DFT results

hybrid DFT (HSE06) run on Sn₂PtSe₆ in P3̄1m, P substituting for Se (PSe), 1 of 18 replaced finished: calculated gap between filled and empty levels = 0.608 eV, net spin moment of the cell = 1 μB, largest spin moment on one atom = 0.354 μB
hybrid DFT (HSE06) run on Sn3SeTe2 in P-3m1, Cl substituting for Se, 1 in 4 finished: calculated gap between filled and empty levels = 0.000 eV
hybrid DFT (HSE06) run on CsNaPbF6 in P312, In substituting for Pb, 25% In finished: calculated gap between filled and empty levels = 3.007 eV, net spin moment of the cell = 1 μB, largest spin moment on one atom = 0.496 μB
HSE06+D3(BJ) run on SnPt₂S₂Se₄ in P3m1 finished: calculated gap between filled and empty levels = 0.193 eV
TM run on 24R-SiC in R3m, Li substituting for Si (site 4 of 8), 12.5% Li finished: calculated gap between filled and empty levels = 0.000 eV
HSEsol run on Hf₃Zr₂Se₁₀, neutral Se-site vacancy (VSe) (site 3 of 5) in a sheet, 30-site supercell finished: calculated gap between filled and empty levels = 0.000 eV
optB86b-vdW run on In6PAs2Sb3 in Cm, neutral In vacancy (site 4 of 6), 24-atom cell finished: calculated gap between filled and empty levels = 0.000 eV
DFT (r2SCAN) run on chalcopyrite-type zinc tin antimonide finished: calculated gap between filled and empty levels = 0.144 eV
DFT (r2SCAN) run on Cu₂CdSnTe₄ in I4̄2m, Ge substituting for Te (GeTe), 1 of 16 replaced finished: calculated gap between filled and empty levels = 0.000 eV
DFT-LDA run on Sn₂Ge₁₁Si₃ in Pm finished: calculated gap between filled and empty levels = 0.000 eV
hybrid DFT (HSE06) run on HfZr₂Ni₄Bi₄ in Fmm2, neutral Bi-site vacancy (VBi) (8-fold site), 33-site supercell finished: calculated gap between filled and empty levels = 0.204 eV, net spin moment of the cell = 1 μB, largest spin moment on one atom = 0.251 μB
hybrid DFT (HSE06) run on Zn₈Se₃Te₅ in Cm, Bi substituting for Te (BiTe) (site 5 of 5), x_Bi = 20% finished: calculated gap between filled and empty levels = 0.000 eV
hybrid DFT (HSE06) run on In2Ga4PSb5 in P3m1 finished: calculated gap between filled and empty levels = 0.000 eV
DFT (PBEsol) run on chalcopyrite zinc tin diarsenide, W substituting for Zn (WZn), 1 of 8 replaced finished: calculated gap between filled and empty levels = 0.000 eV
r2SCAN+D4 run on Bi₃TeS₂ in P3̄m1 finished: calculated gap between filled and empty levels = 0.000 eV
WC run on B₅P₃AsSb in R3m finished: calculated gap between filled and empty levels = 0.170 eV
HSE12 run on Ag2FeGeSe4 in Pm, Al substituting for Ge, 1 in 4 (remark: doubtful: the run may have ended in a false, metastable or unconverged electronic or spin state) finished: calculated gap between filled and empty levels = 0.000 eV, net spin moment of the cell = 0.000 μB, largest spin moment on one atom = 3.634 μB
DFT-LDA run on In6N2PAs3 in P1, neutral P-on-As antisite (site 2 of 3), 24-atom cell finished: calculated gap between filled and empty levels = 0.000 eV
HISS run on BeLa3AlS7 in P63, Sn substituting for Al, 1 in 4 finished: calculated gap between filled and empty levels = 0.775 eV, net spin moment of the cell = 1 μB, largest spin moment on one atom = 0.252 μB
DFT (PBEsol) run on In₄As₃Sb in Pmm2, S substituting for As (SAs) (site 2 of 2), 1 of 12 replaced finished: calculated gap between filled and empty levels = 0.000 eV
hybrid DFT (HSE06) run on wurtzite InSb in P63mc, Pd substituting for In, 12.5% Pd finished: calculated gap between filled and empty levels = 0.000 eV
r2SCAN+D3(BJ)+SOC run on Mo₂SnS₆ in P3m1 finished: calculated gap between filled and empty levels = 0.110 eV
OFR2 run on Pb₄Sn₂S₃Se₃ in P1, Bi substituting for Sn (BiSn) (next to 2 S and 4 Se), 1 of 4 replaced finished: calculated gap between filled and empty levels = 0.000 eV
DFT (r2SCAN) run on Ga₅Al₃P₂As₆ in Pm, neutral P-site vacancy (VP) (next to 2 Al and 2 Ga), 32-site supercell finished: calculated gap between filled and empty levels = 0.000 eV